DFT results

crystal  symmetry  system  theory  remark  spin-up minus spin-down electron count in the atom's Voronoi cell [electrons]
β-Si₃N₄  -  Cr incorporated on the Si sublattice, charge 0, spin 1, about Cs symmetry, nucleus: Si with 4 N at 1.71 to 1.74 Å, 2.94 Å from the atom with the most spin, mean of 4 alike  PBEsol on HSE06 geometries  -  0.010
diamond cubic Si  Fd-3m  Au on Si's site next to interstitial F, charge +1, spin 1/2, about Cs symmetry, nucleus: Si with 4 Si at 2.34 to 2.36 Å, 5.79 Å from the atom with the most spin  PBEsol on HSE06 geometries  -  0.018
ordered Hf₀.₅Zr₀.₅O₂  Pc  Hf vacancy defect, polar orthorhombic phase, Hf and Zr in alternate (001) planes, charge -1, spin 1/2, about C1 symmetry, nucleus: Hf with 7 O at 2.08 to 2.29 Å, 2.98 Å from the atom with the most spin  PBEsol on HSE06 geometries  the state is in doubt  0.009
baddeleyite-type HfO₂  -  H-Al pair (Hᵢ–Al(Hf)), charge -1, spin 1/2, about C1 symmetry, nucleus: Hf with 7 O at 2.06 to 2.28 Å, 3.27 Å from the atom with the most spin  DD-PBE0 on HSE06 geometries  this charge is never the stable one  0.098
4H-SiC  P63mc  Cl on C's site next to a vacancy of Si, 4H polytype, charge +1, spin 1, on the hexagonal site of Si and the quasi-cubic site of C, about Cs symmetry, nucleus: Si with 4 C at 1.82 to 1.91 Å, 4.52 Å from the atom with the most spin  r²SCAN on HSE06 geometries  -  0.013
corundum (Al₂O₃)  -  Mg incorporated on the Al sublattice, charge +1, spin 1, about C1 symmetry, nucleus: O with 3 Al at 1.84 to 1.92 Å and 1 Mg at 1.96 Å, 4.25 Å from the atom with the most spin  r²SCAN on HSE06 geometries  -  0.101
low quartz (SiO₂)  -  B-B pair (B(Si)–B(Si)), charge -1, spin 1/2, about C1 symmetry, nucleus: Si with 4 O at 1.59 to 1.63 Å, 3.42 Å from the atom with the most spin  PBEsol on HSE06 geometries  -  0.001
wurtzite GaN  P6₃mc  vacancy-Fe pair (Vac(N)–Fe(Ga)), charge +1, spin 5/2, about Cs symmetry, nucleus: Fe with 3 N at 1.93 to 1.94 Å, part of the defect and with the most spin  DD-PBE0 on HSE06 geometries  -  4.003